- Cl6 In3 K1 (Pmc2_1), start: r²SCAN: G₀W₀@r2SCAN quasiparticle renormalization factor Z at EF from G₀W₀ on top of r²SCAN 0.60, reduction in band dispersion at EF by G₀W₀ corrections to r²SCAN -9 %, occupied quasiparticle bandwidth from one-shot GW on r2SCAN 1.93 eV
- SbPo2Te2 (R-3m), start: r²SCAN: G₀W₀@r2SCAN quasiparticle renormalization factor Z at EF from G₀W₀ on top of r²SCAN 0.75, reduction in band dispersion at EF by G₀W₀ corrections to r²SCAN 0.00 %, occupied quasiparticle bandwidth from one-shot GW on r2SCAN 5.90 eV
- MgIn3N4 (P-43m), start: r²SCAN: G₀W₀@r2SCAN quasiparticle renormalization factor Z at EF from G₀W₀ on top of r²SCAN 0.56, reduction in band dispersion at EF by G₀W₀ corrections to r²SCAN 4 %, occupied quasiparticle bandwidth from one-shot GW on r2SCAN 5.50 eV
- Au3 Hf1 Sc2 (P2_1/m), start: r²SCAN: G₀W₀@r2SCAN quasiparticle renormalization factor Z at EF from G₀W₀ on top of r²SCAN 0.69, reduction in band dispersion at EF by G₀W₀ corrections to r²SCAN -8 %, occupied quasiparticle bandwidth from one-shot GW on r2SCAN 8.92 eV
- Li1 Se2 Zr1 (I4_1/amd), start: r²SCAN: G₀W₀@r2SCAN quasiparticle renormalization factor Z at EF from G₀W₀ on top of r²SCAN 0.66, reduction in band dispersion at EF by G₀W₀ corrections to r²SCAN 3 %, occupied quasiparticle bandwidth from one-shot GW on r2SCAN 1.00 eV
- Nb4 O24 Sr7 Zr4 (R3), start: r²SCAN: G₀W₀@r2SCAN quasiparticle renormalization factor Z at EF from G₀W₀ on top of r²SCAN 0.57, reduction in band dispersion at EF by G₀W₀ corrections to r²SCAN 8 %, occupied quasiparticle bandwidth from one-shot GW on r2SCAN 0.28 eV